First-principles data

| formula | symmetry | functional | result |
|---|---|---|---|
| SrAsSe3 | P21/c | r2SCAN+rVV10 | mean net atomic charge of Sr from Bader analysis 1.55 e; mean net atomic charge of As from Bader analysis 0.49 e; mean net atomic charge of Se from Bader analysis -0.68 e |
| Td-niobium iridium tetratelluride | - | r2SCAN+rVV10 | mean net atomic charge of Ir from Bader analysis -0.53 e; mean net atomic charge of Nb from Bader analysis 1.32 e; mean net atomic charge of Te from Bader analysis -0.20 e |
| Y5Zn2Bi | I4/mcm | r²SCAN | mean net atomic charge of Y from Bader analysis 1.32 e; mean net atomic charge of Zn from Bader analysis -2.11 e; mean net atomic charge of Bi from Bader analysis -2.09 e |
| Mn2FeO4 | I41/amd | r2SCAN+U | mean net atomic charge of Mn from Bader analysis 1.80 e; mean net atomic charge of Fe from Bader analysis 1.48 e; mean net atomic charge of O from Bader analysis -1.27 e |
| CsRbHgCl4 | P21/m | r2SCAN+rVV10 | mean net atomic charge of Cs from Bader analysis 0.88 e; mean net atomic charge of Rb from Bader analysis 0.87 e; mean net atomic charge of Hg from Bader analysis 0.81 e; mean net atomic charge of Cl from Bader analysis -0.64 e |
| TiCuZn2 | P4/mmm | r²SCAN | mean net atomic charge of Ti from Bader analysis 1.02 e; mean net atomic charge of Cu from Bader analysis -0.20 e; mean net atomic charge of Zn from Bader analysis -0.41 e |
| MnPt9Ga2 | P4/mmm | r²SCAN | mean net atomic charge of Mn from Bader analysis 1.13 e; mean net atomic charge of Pt from Bader analysis -0.35 e; mean net atomic charge of Ga from Bader analysis 1.00 e |
| LaCo4Ge4 | I4/m | r²SCAN | mean net atomic charge of La from Bader analysis 1.51 e; mean net atomic charge of Co from Bader analysis -0.15 e; mean net atomic charge of Ge from Bader analysis -0.23 e |
| Mg3RuAg2In3 | P-62m | r²SCAN | mean net atomic charge of Mg from Bader analysis 1.55 e; mean net atomic charge of Ru from Bader analysis -1.32 e; mean net atomic charge of Ag from Bader analysis -1.30 e; mean net atomic charge of In from Bader analysis -0.24 e |
| La8IrSe4S3 | R-3m | r2SCAN+rVV10 | mean net atomic charge of La from Bader analysis 1.57 e; mean net atomic charge of Ir from Bader analysis -2.16 e; mean net atomic charge of Se from Bader analysis -1.44 e; mean net atomic charge of S from Bader analysis -1.55 e |
| ScHfMn4 | F-43m | r²SCAN | mean net atomic charge of Sc from Bader analysis 1.46 e; mean net atomic charge of Hf from Bader analysis 1.10 e; mean net atomic charge of Mn from Bader analysis -0.64 e |
| Sc2TiAl9 | P4/mmm | r²SCAN | mean net atomic charge of Sc from Bader analysis 1.25 e; mean net atomic charge of Ti from Bader analysis 0.91 e; mean net atomic charge of Al from Bader analysis -0.38 e |